Calculated properties

Task: estimate the r2SCAN with HSE06 band edges result for tungsten at an interstitial site in yttrium aluminum garnet (Y3Al5O12) (remark: a lower state may be missing; an unsure finite-size correction).
Answer: no-phonon line energy for hole trapping by the defect in charge state +3 3.26 eV, Franck-Condon shift d_FC for capture of a hole by a center of charge +3 1.09 eV, mean phonon energy E_ph for capture of a hole by the +3 charge state 86 meV, classical activation barrier to radiationless hole capture at a centre of charge +3 1.08 eV and photoluminescence linewidth at 300 K for recombination of a valence-band hole with the defect in charge state +3 0.75 eV

Task: estimate the DD-RSH-CAM result for substitutional nickel on the gallium site in beta-Ga2O3 [No. 12] (4i lattice site, nearest-neighbour shell of 6 O atoms, mean separation 2.00 Å) (remark: this method missed its lab check on levels).
Answer: zero-phonon energy for electron capture at a centre of charge 0 3.22 eV, structural relaxation energy after a defect of charge 0 captures an electron 0.95 eV, mean energy of the phonons coupled to electron capture by a center of charge 0 79 meV, S (Huang–Rhys, lower bound) for e⁻ capture at q = 0 12.1, classical activation energy for non-radiative electron capture by a centre of charge 0 1.35 eV and peak photon energy emitted if electron capture by the 0 charge state is radiative 2.27 eV